r²SCAN with spin-orbit coupling, by independent particles and with the shift to HSE06's gap, at long wavelengths run on Bi2O6Sr in P-31m, No. 162, gap: HSE06, wavelength: 589, thickness: 500 finished: static refractive index (independent-particle approximation with spin-orbit coupling) = 2.02, static-limit birefringence Δn(0) at the independent-particle level (SOC included) = 0.082
r²SCAN with spin-orbit coupling, by independent particles and with the shift to HSE06's gap, at long wavelengths run on tribarium silicate (Ba3SiO5) in I4/mcm, No. 140, gap: HSE06, wavelength: 589, thickness: 500 finished: static refractive index (independent-particle approximation with spin-orbit coupling) = 1.84, static-limit birefringence Δn(0) at the independent-particle level (SOC included) = 0.009
r²SCAN with spin-orbit coupling, by independent particles and with the shift to HSE06's gap, at long wavelengths run on Cd7Se4SnTe12Zn8 in P1, No. 1, gap: HSE06, wavelength: 589, thickness: 500 finished: static refractive index (independent-particle approximation with spin-orbit coupling) = 2.76, static-limit birefringence Δn(0) at the independent-particle level (SOC included) = 0.068